Calculations on the cell's unreacted Si-H bonds (9, held in place) around the step Si2H6(g) → Si2H5* + H* (at two bonded surface atoms (bare Ge and bare Ge)) on H/Si(110) (H-capped everywhere but the reacting site) (cell area 1.3 nm²) with PBEsol Born charges (remark: not checked against measurements; rough, from few k-points) yield a total infrared stretching intensity before the reaction step, polarised perpendicular to the surface of 66 km/mol.